WC(101̄0) deposited on MgS(100) was studied in r2SCAN+rVV10 with HSE06 band edges (remark: this method failed a lab check: a barrier's change between two metals on one substrate), where its electron barrier height equals 1.74 eV and its hole barrier height equals 2.10 eV.
Within r2SCAN with HSE06 band edges, the GaSb(001)–Cu interface (remark: this method failed a lab check: a barrier's change between two contacts on one III–V crystal; this method failed a lab check: a barrier's change between two nitrides or other such compounds on Si or Ge) is found to have an electron barrier height of 0.373 eV and a hole barrier height of 0.165 eV. Experimentally, Cu on GaSb has a Schottky barrier for electrons of 0.47 eV (300 K, n-type, highest reported value).
tetragonal MoO₂(100) deposited on Sr₃Sn₂O₇(100) was studied in r2SCAN+rVV10 with HSE06 band edges (remark: this method failed a lab check: a barrier's change between two metals on one substrate), where its electron barrier height equals 3.19 eV and its hole barrier height equals 0.937 eV.
I4/mmm SrGa4(103) on Pnma Cs2S(101) was studied in r2SCAN+rVV10 with HSE06 band edges (remark: this method failed a lab check: a barrier's change between two metals on one substrate), where its electron barrier height equals 1.91 eV and its hole barrier height equals 1.31 eV.
Within r2SCAN+rVV10 with HSE06 band edges, P-6m2 NbN(10-10) on P-42m AgIn5Se8(001) (remark: this method failed a lab check: a barrier's change between two metals on one substrate) is found to have an electron barrier height of 0.717 eV and a hole barrier height of 0.464 eV.
AlB2-type YSi₂(112̄0) deposited on Ag₃PS₄(100) was studied in r2SCAN+rVV10 with HSE06 band edges (remark: this method failed a lab check: a barrier's change between two metals on one substrate), where its electron barrier height equals 0.367 eV and its hole barrier height equals 1.93 eV.
ScRh₃(100) deposited on SnSe(010) (Cmcm) was studied in r2SCAN+rVV10 with HSE06 band edges (remark: this method failed a lab check: a barrier's change between two metals on one substrate), where its electron barrier height equals -0.110 eV and its hole barrier height equals 0.600 eV.
Hf₃AlN(010) deposited on BaAgSb(101̄0) was studied in r2SCAN+rVV10 with HSE06 band edges (remark: this method failed a lab check: a barrier's change between two metals on one substrate), where its electron barrier height equals 0.102 eV and its hole barrier height equals 0.253 eV.
Within r2SCAN+rVV10 with HSE06 band edges, R-3m Bi(0001) on Fm-3m LaN(100) (remark: this method failed a lab check: a barrier's change between two metals on one substrate) is found to have an electron barrier height of -0.178 eV and a hole barrier height of 0.820 eV.
Within r2SCAN+rVV10 with HSE06 band edges, α-W(110) deposited on CaSe(100), coincidence cell 2 (remark: this method failed a lab check: a barrier's change between two metals on one substrate) is found to have an electron barrier height of 0.368 eV and a hole barrier height of 2.48 eV.
ThN(100) deposited on Ga₂AsP(001) [zincblende (100)] was studied in r2SCAN+rVV10 with HSE06 band edges (remark: this method failed a lab check: a barrier's change between two metals on one substrate), where its electron barrier height equals 0.758 eV and its hole barrier height equals 1.00 eV.
YZn(110) deposited on GaGeTe(0001) was studied in r2SCAN+rVV10 with HSE06 band edges (remark: this method failed a lab check: a barrier's change between two metals on one substrate), where its electron barrier height equals 0.242 eV and its hole barrier height equals 0.561 eV.